Simulation summary

Sr₃Fe₂RuO₉ in P-3m1, no. 164 by r²SCAN+U => interband ε2 (0.5 eV) 12, interband ε2 (0.75 eV) 11, interband ε2 (1 eV) 4.6, interband ε2 (1.25 eV) 3.9, interband ε2 (1.5 eV) 3.2, interband ε2 (2 eV) 2.3
SrAuGe3 in I4mm by r²SCAN => interband ε2 (0.5 eV) 36, interband ε2 (0.75 eV) 29, interband ε2 (1 eV) 30, interband ε2 (1.25 eV) 21, interband ε2 (1.5 eV) 19, interband ε2 (2 eV) 18
Ca₂MgPt₂Al₃ in Cm, no. 8 by r²SCAN => interband ε2 (3 eV) 9.6, interband ε2 (5 eV) 4.4
ZrAuIn₂ in P4/mmm, no. 123 by r²SCAN => interband ε2 (0.5 eV) 23, interband ε2 (0.75 eV) 22, interband ε2 (1 eV) 21, interband ε2 (1.25 eV) 19, interband ε2 (1.5 eV) 17, interband ε2 (2 eV) 24